First-principles data

r²SCAN predicts that Rh4CuGa3 (space group Pmmm) has a reflectance (λ = 450 nm) of 50 %, a reflectance (λ = 550 nm) of 52 %, a reflectance (λ = 633 nm) of 54 % and a reflectance (λ = 650 nm) of 54 %.

r²SCAN gives HfCo4Ag (space group F-43m) a reflectance (λ = 450 nm) of 53 %, a reflectance (λ = 550 nm) of 56 %, a reflectance (λ = 633 nm) of 62 % and a reflectance (λ = 650 nm) of 63 %.